{"formula": "orthorhombic Cd₃MgS₂Se₂", "sg": "Amm2, orthorhombic", "xc": "GGA-PBEsol", "m_e* [m_0]": 0.12}